Computed values

DFT (PBEsol) predicts that C15 ZrMo2 has a bulk modulus B of 203 GPa. When it is measured, the bulk modulus is 200.4 GPa (C15, sample with 5% Mo second phase, 0.7% porosity, ultrasonic velocities).